Simulation summary

Crystal, Space group, Theory, Result
Rh2VSn, I4/mmm, DFT (r2SCAN), "number of electrons in occupied 5p states per Sn atom 2.8; tin 5p band centre (filled states only, Fermi level at zero) -4.05 eV"
Rb6Au2OBr2, C2/m, r2SCAN+rVV10, number of electrons in occupied 4p states per Br atom 5.8; DOS-weighted average of E − E_VBM over occupied Br 4p states -3.03 eV
Ti4Ir2O, Fd-3m, DFT (r2SCAN), "number of electrons in occupied 3d states per Ti atom 2.8; titanium 3d band centre (filled states only, Fermi level at zero) -2.38 eV; number of electrons in occupied 5d states per Ir atom 7.9; iridium 5d band centre (filled states only, Fermi level at zero) -3.42 eV; number of electrons in occupied 2p states per O atom 4.9; oxygen 2p band centre (filled states only, Fermi level at zero) -7.17 eV"
Ho6Co2Ga, Immm, DFT (r2SCAN), "number of electrons in occupied 5d states per Ho atom 2.1; holmium 5d band centre (filled states only, Fermi level at zero) -1.60 eV; number of electrons in occupied 3d states per Co atom 7.9; cobalt 3d band centre (filled states only, Fermi level at zero) -1.83 eV; number of electrons in occupied 4s states per Ga atom 1.2; gallium 4s band centre (filled states only, Fermi level at zero) -6.22 eV"
Mn2RhAuN, P4/mmm, DFT (r2SCAN), "number of electrons in occupied 3d states per Mn atom 5.4; manganese 3d band centre (filled states only, Fermi level at zero) -3.18 eV; number of electrons in occupied 4d states per Rh atom 8.2; rhodium 4d band centre (filled states only, Fermi level at zero) -2.37 eV; number of electrons in occupied 5d states per Au atom 9.7; gold 5d band centre (filled states only, Fermi level at zero) -4.81 eV"
EuAmZrVO6, Cm, r2SCAN+U, "number of electrons in occupied 5f states per Am atom 6.4; americium 5f band centre (filled states only, Fermi level at zero) -0.78 eV; number of electrons in occupied 4d states per Zr atom 1.8; zirconium 4d band centre (filled states only, Fermi level at zero) -5.69 eV; number of electrons in occupied 3d states per V atom 3.1; vanadium 3d band centre (filled states only, Fermi level at zero) -3.13 eV"
Cs2Hg3Ge2S8, P-1, r2SCAN+rVV10, number of electrons in occupied 4p states per Ge atom 2.2; number of electrons in occupied 3p states per S atom 4.8; DOS-weighted average of E − E_VBM over occupied S 3p states -1.91 eV
KMn(SO4)2, C2/m, r2SCAN+U, number of electrons in occupied 2p states per O atom 4.9; DOS-weighted average of E − E_VBM over occupied O 2p states -3.33 eV
Zr6CN2, P-31m, DFT (r2SCAN), "number of electrons in occupied 4d states per Zr atom 2.8; zirconium 4d band centre (filled states only, Fermi level at zero) -2.07 eV; number of electrons in occupied 2p states per C atom 3.3; carbon 2p band centre (filled states only, Fermi level at zero) -3.38 eV; number of electrons in occupied 2p states per N atom 4.1; nitrogen 2p band centre (filled states only, Fermi level at zero) -4.87 eV"
LaZn4, I4/mmm, DFT (r2SCAN), "number of electrons in occupied 5d states per La atom 2.9; lanthanum 5d band centre (filled states only, Fermi level at zero) -1.80 eV; number of electrons in occupied 4f states per La atom 0.2; lanthanum 4f band centre (filled states only, Fermi level at zero) -1.35 eV; number of electrons in occupied 3d states per Zn atom 10; zinc 3d band centre (filled states only, Fermi level at zero) -7.25 eV"
Na3(CO3)Cl, R-3c, DFT (r2SCAN), number of electrons in occupied 2p states per C atom 1.4; DOS-weighted average of E − E_VBM over occupied C 2p states -5.67 eV; number of electrons in occupied 2p states per O atom 4.9; DOS-weighted average of E − E_VBM over occupied O 2p states -2.80 eV; number of electrons in occupied 3p states per Cl atom 5.8; DOS-weighted average of E − E_VBM over occupied Cl 3p states -2.12 eV
Hf2SnN, R3m, DFT (r2SCAN), "number of electrons in occupied 2p states per N atom 4.0; nitrogen 2p band centre (filled states only, Fermi level at zero) -6.07 eV"
La6Sn2BiTe3, C2/m, r2SCAN+rVV10, "number of electrons in occupied 5p states per Sn atom 3.0; tin 5p band centre (filled states only, Fermi level at zero) -1.21 eV; number of electrons in occupied 6s states per Bi atom 1.6; bismuth 6s band centre (filled states only, Fermi level at zero) -10.69 eV; number of electrons in occupied 6p states per Bi atom 3.7; bismuth 6p band centre (filled states only, Fermi level at zero) -2.13 eV"
CaSn2Sb, P4/mmm, r2SCAN+rVV10, "number of electrons in occupied 5p states per Sb atom 3.7; antimony 5p band centre (filled states only, Fermi level at zero) -2.82 eV"
Zr2Zn2In, Cmmm, DFT (r2SCAN), "number of electrons in occupied 4d states per Zr atom 3.4; zirconium 4d band centre (filled states only, Fermi level at zero) -1.58 eV; number of electrons in occupied 3d states per Zn atom 9.9; zinc 3d band centre (filled states only, Fermi level at zero) -7.25 eV; number of electrons in occupied 5s states per In atom 1.2; indium 5s band centre (filled states only, Fermi level at zero) -6.05 eV"
Bi2CuScS5, Cmc21, DFT (r2SCAN), number of electrons in occupied 3p states per S atom 4.7; DOS-weighted average of E − E_VBM over occupied S 3p states -3.15 eV
Ti6MnGa3, P2_1/m, DFT (r2SCAN), "number of electrons in occupied 4p states per Ga atom 2.6; gallium 4p band centre (filled states only, Fermi level at zero) -2.79 eV"
DyPtIn, P-62m, DFT (r2SCAN), "number of electrons in occupied 5p states per In atom 2.2; indium 5p band centre (filled states only, Fermi level at zero) -2.78 eV"
Ta6FeAl, Pm-3, DFT (r2SCAN), "number of electrons in occupied 5d states per Ta atom 4.1; tantalum 5d band centre (filled states only, Fermi level at zero) -2.12 eV; number of electrons in occupied 3d states per Fe atom 6.7; iron 3d band centre (filled states only, Fermi level at zero) -2.28 eV; number of electrons in occupied 3p states per Al atom 2.4; aluminum 3p band centre (filled states only, Fermi level at zero) -3.12 eV"
TlCaBiF6, P-31c, DFT (r2SCAN), number of electrons in occupied 6s states per Tl atom 1.9; DOS-weighted average of E − E_VBM over occupied Tl 6s states -1.98 eV; number of electrons in occupied 6p states per Tl atom 0.3; DOS-weighted average of E − E_VBM over occupied Tl 6p states -3.07 eV; number of electrons in occupied 6s states per Bi atom 1.9; DOS-weighted average of E − E_VBM over occupied Bi 6s states -7.57 eV
C13H21ClO4, P-1, r2SCAN+rVV10, number of electrons in occupied 2p states per C atom 2.8; DOS-weighted average of E − E_VBM over occupied C 2p states -4.59 eV; number of electrons in occupied 1s states per H atom 0.7; DOS-weighted average of E − E_VBM over occupied H 1s states -4.74 eV; number of electrons in occupied 2p states per O atom 4.6; DOS-weighted average of E − E_VBM over occupied O 2p states -3.60 eV
CrZn2Al, P4/mmm, DFT (r2SCAN), "number of electrons in occupied 3d states per Cr atom 5.4; chromium 3d band centre (filled states only, Fermi level at zero) -2.07 eV; number of electrons in occupied 3d states per Zn atom 9.9; zinc 3d band centre (filled states only, Fermi level at zero) -7.86 eV; number of electrons in occupied 3p states per Al atom 3.0; aluminum 3p band centre (filled states only, Fermi level at zero) -3.98 eV"
BaGa2Te4, Cccm, r2SCAN+rVV10, number of electrons in occupied 5p states per Ba atom 6.0; DOS-weighted average of E − E_VBM over occupied Ba 5p states -12.94 eV; number of electrons in occupied 4s states per Ga atom 1.1; DOS-weighted average of E − E_VBM over occupied Ga 4s states -6.44 eV; number of electrons in occupied 4p states per Ga atom 1.9; number of electrons in occupied 5s states per Te atom 1.7
Nb2PtGa, P4/mmm, DFT (r2SCAN), "number of electrons in occupied 4d states per Nb atom 4.3; niobium 4d band centre (filled states only, Fermi level at zero) -2.42 eV; number of electrons in occupied 5d states per Pt atom 8.8; platinum 5d band centre (filled states only, Fermi level at zero) -3.97 eV; number of electrons in occupied 4s states per Ga atom 1.1; gallium 4s band centre (filled states only, Fermi level at zero) -7.45 eV"